Calculated properties

Ba<sub>2</sub>IrSi (R3m, no. 160)
functional: r2SCAN+rVV10
maximum ρλ over the transport axes: 132 ×10⁻¹⁶ Ω m²

Ca<sub>3</sub>Pd<sub>2</sub>P<sub>3</sub> (Cmcm, no. 63)
functional: r2SCAN meta-GGA
maximum ρλ over the transport axes: 63.0 ×10⁻¹⁶ Ω m²

Pd7Pt2Ga2 (Imm2)
functional: r2SCAN meta-GGA
maximum ρλ over the transport axes: 22.0 ×10⁻¹⁶ Ω m²

TiCoCu (Cmcm, no. 63)
functional: r2SCAN meta-GGA
maximum ρλ over the transport axes: 78.3 ×10⁻¹⁶ Ω m²

TiNbCuAu (P4mm, no. 99)
functional: r2SCAN meta-GGA
maximum ρλ over the transport axes: 49.4 ×10⁻¹⁶ Ω m²

MnB (I41/amd)
functional: r2SCAN meta-GGA
maximum ρλ over the transport axes: 20.8 ×10⁻¹⁶ Ω m²
current spin polarization: -4 %

Mo<sub>2</sub>CoB<sub>2</sub> (P4/mbm, no. 127)
functional: r2SCAN meta-GGA
maximum ρλ over the transport axes: 15.9 ×10⁻¹⁶ Ω m²

Ti<sub>2</sub>SnN (R3m, no. 160)
functional: r2SCAN meta-GGA
maximum ρλ over the transport axes: 31.9 ×10⁻¹⁶ Ω m²

ZrNbSe<sub>4</sub> (P2/m, no. 10)
functional: r2SCAN+rVV10
maximum ρλ over the transport axes: 168 ×10⁻¹⁶ Ω m²

PtAu2Bi6 (P-31m)
functional: r2SCAN+rVV10
maximum ρλ over the transport axes: 19.1 ×10⁻¹⁶ Ω m²

Zr2RhIrGe2 (Pmc21)
functional: r2SCAN meta-GGA
maximum ρλ over the transport axes: 24.0 ×10⁻¹⁶ Ω m²

SrLa<sub>4</sub>Y<sub>3</sub>Te<sub>8</sub> (R-3m, no. 166)
functional: r2SCAN+rVV10
maximum ρλ over the transport axes: 19.8 ×10⁻¹⁶ Ω m²